DFT results

Q: What does DFT-r2SCAN give for EuPuN2 (R-3m)?
A: The distance between the nearest plutonium and nitrogen atoms is 2.41 Å and the distance between the nearest europium and nitrogen atoms is 2.61 Å.

Q: What does r2SCAN+rVV10 give for orthorhombic La₃AuO (Pnma, No. 62)?
A: The worst-axis ρ_0λ is 39.8 ×10⁻¹⁶ Ω m².

Task: estimate the DFT-r2SCAN result for orthorhombic Sr₂MgCu₂ (Immm, No. 71).
Answer: average QTAIM charge of Sr 1.21 e, average QTAIM charge of Mg 0.54 e and average QTAIM charge of Cu -1.48 e

Task: estimate the DFT-r2SCAN result for monoclinic Mg₂CuGa₆ (C2/m, No. 12).
Answer: worst-axis ρ_0λ 13.2 ×10⁻¹⁶ Ω m²

Q: What does DFT-r2SCAN give for hexagonal MgTi₃ (P6̄m2, No. 187)?
A: The density of states at the Fermi level is 0.87 per eV per atom.

Q: What does DFT-r2SCAN give for monoclinic Fe₄ZnGa₁₁ (P2/m, No. 10)?
A: The Ga 4p orbital occupancy per atom is 2.1 and the band center ε_4p − E_VBM of occupied Ga states is -3.91 eV.

Task: estimate the DFT-r2SCAN result for cubic ScZrAgIn (F4̄3m, No. 216).
Answer: In 5s orbital occupancy per atom 1.2, band center ε_5s − E_F of occupied In states -6.14 eV, In 5p orbital occupancy per atom 2.8 and band center ε_5p − E_F of occupied In states -2.28 eV

Q: What does DFT-r2SCAN give for monoclinic rubidium carbonate (Rb₂CO₃) (P2₁/c, No. 14)?
A: The average electron effective mass is 0.58 m_0.

Task: estimate the r2SCAN shifted to the HSE06 gap result for Ba2Eu(AsO4)2 (R-3m).
Answer: zero-frequency electronic refractive index 1.77, ε_∞ 3.15, 589 nm refractive index 1.80, optical anisotropy Δn in the long-wavelength limit 0.012, birefringence at a wavelength of 589 nm 0.012 and photon energy hν at the 1 per micron onset of direct absorption 3.64 eV

Q: What does DFT-r2SCAN give for Sr3Ni4Ir2 (C2/m)?
A: The bulk modulus B_0 is 76 GPa.

Q: What does DFT-r2SCAN give for Sc3Hf2ZrN6 (C2/m)?
A: The density of states at the Fermi level with spin-orbit coupling is 0.23 per eV per atom and the cohesive energy including spin-orbit coupling is 6.97 eV per atom.

Q: What does DFT-r2SCAN give for Nd3Mn4Sn4 (Immm) (remark: 4f levels left out)?
A: The calculated band gap with SOC is 0.00 eV.